Simulation summary

Formula  System  Method  Remark  Quadrupole coupling C_Q of ¹⁷O [MHz]
InGaZnO4 (amorphous)  O atom (bonded to 1 In, 1 Ga and 1 Zn; 3.99 Å from the defect) at an O vacancy holding two H (charge 0; as two H on metals; the missing O was bonded to 2 In, 1 Ga and 1 Zn; nearest metals In at 2.1 Å, Zn at 2.2 Å, Ga at 2.3 Å, In at 2.6 Å and Zn at 3.0 Å)  LAK on r²SCAN geometries  such values missed their lab check; a learned potential made the glass  4.00